DFT results

DFT (r2SCAN) gives the (0 1 0) surface of La3RuSi3 [C2/m, No. 12] (La3RuSi3 termination above La3RuSi3) a surface formation energy of 1.37 J m-2.